Computed values

PBE predicts that an atomically thin sheet of AsSbSeTe2 has a lowest q = 0 optical phonon frequency ν_opt (minus sign if imaginary) of 32.60 cm⁻¹.
MACE-MPA-0 (machine-learned potential) gives δ′-NbN (uniaxial strain ∥ [0001]: +3%) a lowest q = 0 optical phonon frequency ν_opt (minus sign if imaginary) of 175.5 cm⁻¹.
MACE-MPA-0 (machine-learned potential) gives HgBe3S3Se (P3m1) a lowest q = 0 optical phonon frequency ν_opt (minus sign if imaginary) of 43.66 cm⁻¹.
SevenNet-l3i5 (machine-learned potential) predicts that Sr2NbSnO6 (C2/m) has a lowest q = 0 optical phonon frequency ν_opt (minus sign if imaginary) of 75.74 cm⁻¹.
PBEsol predicts that WS3 (Pm-3m) (+1.2% biaxial strain in the (111) plane) (remark: doubtful) has a lowest q = 0 optical phonon frequency ν_opt (minus sign if imaginary) of 50.85 cm⁻¹.
PBEsol gives TiSi (Cmmm) ((010) plane strained biaxially by +1.5%) a lowest q = 0 optical phonon frequency ν_opt (minus sign if imaginary) of 165.2 cm⁻¹.
PBEsol predicts that pyrite-type MgTe2 (Pa-3) ((111) plane strained biaxially by -1.5%) has a lowest q = 0 optical phonon frequency ν_opt (minus sign if imaginary) of 53.02 cm⁻¹.
PBEsol gives B1 MgS (uniaxial strain ∥ [001]: -0.5%) a lowest q = 0 optical phonon frequency ν_opt (minus sign if imaginary) of 241.0 cm⁻¹, an average electronic part of the relative permittivity of 5.479, a directionally averaged long-wavelength refractive index of 2.341 and a birefringence (ne − no) of -0.002. When unstrained MgS (Fm-3m) is measured, the refractive index is 2.271 (at 589 nm, 298 K). When unstrained MgS (rock-salt, Fm-3m) is measured, the electronic permittivity is 5.11.